{"formula": "hexagonal cadmium monosulfide", "xc": "GW (G₀W₀@PBE)", "computed electronic band gap [eV]": 2.04, "observed": "band gap 2.4 eV (295 K)"}